a free-standing (110) film of 8 cation layers cut from monoclinic (P21/c) Hf0.5Zr0.5O2, Hf and Zr in alternate planes, 1×2 cell, bare by r2SCAN+rVV10 (remark: not checked against measurements) => interlayer separation Δz between cation planes 7 and 8 (plane 1 on the higher-vacuum-level side) 1.267 Å
substrate-free HfO2 film with a thickness of 12 cation layers, cut parallel to the (001) plane of the polar Pca21 crystal, bulk polarization along c, pristine surfaces, named by the polarization of the unrelaxed slab by r2SCAN+rVV10 (remark: not checked against measurements; the film left that phase as it relaxed, and what it became depends on the search; the phase may yet survive in DFT; a lower form may have been missed) => cation interlayer distance d_7,8, counted from the positive polar face 2.603 Å, cation interlayer distance d_8,9, counted from the positive polar face 2.612 Å, cation interlayer distance d_9,10, counted from the positive polar face 2.629 Å, cation interlayer distance d_10,11, counted from the positive polar face 2.625 Å, cation interlayer distance d_11,12, counted from the positive polar face 2.731 Å
a free-standing (101) film of 8 cation layers cut from polar orthorhombic (Pca21) ZrO2, polar axis c, in-plane lattice relaxed, with areas as cut, bare, faces named by its polarization as cut by r2SCAN+rVV10 (remark: not checked against measurements; the film left that phase as it relaxed, and what it became depends on the search) => cation interlayer distance d_7,8, counted from the positive polar face 1.561 Å